Crystal, Space group, Functional, Remark, Alloy formation enthalpy from the Pmmm parent compounds SnGe₂SiO₈ and SnHf₂SiO₈ [meV atom⁻¹]
orthorhombic GeHfO₈SiSn, Pmmm, r²SCAN, doubtful: the cell and its end members may not have kept one structure, 58.22